With PET-MAD, on a structure that it relaxed and DFT didn't, we obtain for the (10-14) face of Bi2NiEr2 (space group R3m, no. 160) a MLIP adsorption energy of CH3 (MLIP-relaxed structure) of -0.07 eV.

Calculations on YPdPb (space group F-43m) with r²SCAN+rVV10 yield a formation enthalpy of -0.8 eV atom⁻¹.

Calculations on Bi2Ac2K2O (space group I4/mmm, no. 139) with r²SCAN+rVV10 yield a formation enthalpy of -1.5 eV atom⁻¹.

With r²SCAN, we obtain for the (0001) face of GaMgPr (space group P-62m, no. 189) a surface energy per unit area of 1.2 J/m².

Calculations on Os3Ge on Os(0001) at 285 °C with RPBE harmonic vibrations yield a C–O stretch frequency of on-top CO of 2002 1/cm.

With VASP (RPBE), we obtain for palladium on platinum (111) at 200 °C under an applied strain of +2% an energy change of the most favourable swap with the second atomic layer of -0.04 eV, an E_ads,CO of -1.55 eV, a CO–metal stretching vibration frequency in the atop geometry of 450 1/cm and a C–O stretch frequency of on-top CO of 2062 1/cm.

Calculations on RbPbBr3 (space group Pnma) with r²SCAN+rVV10 yield an average volume per atom of 37 Å³/atom.

With r²SCAN, we obtain for Ni4Mg4Pu3 (space group Immm, no. 71) a density of 7.94 g cm⁻³, an E_hull (compound itself excluded from the hull) of 61 meV per atom, a cohesive energy of the solid of 3.32 eV atom⁻¹ and a DOS at E_F of 1.08 per eV per atom.

With G0W0@r²SCAN, we obtain for BPSe2S2 (space group C2, no. 5) a minimum direct band gap E_g (G0W0 on r2SCAN) of 3.05 eV and a ΔE_g (direct minus fundamental, G0W0 from r²SCAN) of 0.08 eV.

With r²SCAN+rVV10, we obtain for B4O5S (space group P1, no. 1) a calculated lowest direct bandgap of 4.69 eV.

With r²SCAN, we obtain for Fe3Pd2CuSb3 (space group Cm) an average volume per atom of 19 Å³/atom.

With GGA-PBE, we obtain for breithauptite (NiSb) a magnetization M of 0.0 μ_B/atom.

With r²SCAN+rVV10, we obtain for YNaCl4 (space group P2/c, no. 13) a density of 2.64 g cm⁻³, an E_hull (compound itself excluded from the hull) of 9 meV per atom and a cohesive energy of the solid of 4.30 eV atom⁻¹.

With r²SCAN+rVV10, we obtain for the (102) face of tetragonal TiPbO3 a surface energy per unit area of 1.1 J/m².

Calculations on In2CsF7 (space group Cmmm, no. 65) with r²SCAN yield an average volume per atom of 16 Å³/atom.

Calculations on SnNi4Sm (space group Cmmm, no. 65) with r²SCAN yield an average volume per atom of 15 Å³/atom.